Calculated properties

compound; case; method; remark; result
polar orthorhombic HfO₂ (space group 29) with cation-site Al at 6.25% and compensating O vacancies on 1.56% of the O sublattice; (001) film at +2% biaxial strain, one quasi-random Hf30Al2O63 cell, uniform polarization reversal with oxygen crossing the cation planes, through Pbcm; r2SCAN+rVV10; not checked against measurements; "switching barrier 180.2 meV per formula unit; energy of the reversed state relative to the start, with the dopants left in place 12.3 meV per formula unit; spontaneous polarization (half the charge switched along c) 75.8 μC/cm²"
Ti-doped polar orthorhombic ZrO₂ (Pca2₁) with Ti on 6.25% of cation sites; (111) film at +2% biaxial strain, one quasi-random Zr30Ti2O64 cell, uniform polarization reversal through the tetragonal structure; LDA; not checked against measurements; "switching barrier 32.8 meV per formula unit; energy of the reversed state relative to the start, with the dopants left in place 6.7 meV per formula unit; spontaneous polarization (half the charge switched along c) 49.8 μC/cm²"
wurtzite AlN with B on 4.17% of the cation sites; (0001) film at +3% biaxial strain, one quasi-random Al46B2N48 cell, uniform polarization reversal through the layered hexagonal structure; LDA; not checked against measurements; "switching barrier 207.3 meV per formula unit; energy of the reversed state relative to the start, with the dopants left in place 0.0 meV per formula unit"
polar orthorhombic ZrO₂ (space group 29) with cation-site Gd at 6.25% and compensating O vacancies on 1.56% of the O sublattice; (111) film at 0% biaxial strain, one quasi-random Zr30Gd2O63 cell, uniform polarization reversal with oxygen crossing the cation planes, through Pbcm; r²SCAN; not checked against measurements; "switching barrier 158.3 meV per formula unit; energy of the reversed state relative to the start, with the dopants left in place 16.1 meV per formula unit; spontaneous polarization (half the charge switched along c) 68.5 μC/cm²"
polar orthorhombic ZrO₂ (space group 29) with cation-site Sc at 6.25% and compensating O vacancies on 1.56% of the O sublattice; (111) film at +1% biaxial strain, one quasi-random Zr30Sc2O63 cell, uniform polarization reversal with the polar and spacer layers swapping roles; HSE06 on r2SCAN+rVV10 geometries; not checked against measurements; switching barrier 28.3 meV per formula unit
polar orthorhombic ZrO₂ (space group 29) with cation-site Sb at 12.5% and compensating O vacancies on 3.12% of the O sublattice; stress-free, one quasi-random Zr28Sb4O62 cell, uniform polarization reversal through the tetragonal structure; PBEsol; "not checked against measurements; probably an upper bound"; switching barrier 32.7 meV per formula unit
Ce-doped polar orthorhombic ZrO₂ (Pca2₁) with Ce on 3.12% of cation sites; stress-free, one quasi-random Zr31CeO64 cell, uniform polarization reversal with the polar and spacer layers swapping roles; HSE06 on r2SCAN+rVV10 geometries; not checked against measurements; switching barrier 36.1 meV per formula unit
polar orthorhombic (Pca21) HfO2 with Lu on 6.25% of the cation sites and Nb on 6.25% of the cation sites; stress-free, one quasi-random Hf28Lu2Nb2O64 cell, uniform polarization reversal with the polar and spacer layers swapping roles; HSE06 on r2SCAN+rVV10 geometries; "not checked against measurements; may be too low, as this method's own top may lie elsewhere; another path to the same state is lower"; switching barrier 38.0 meV per formula unit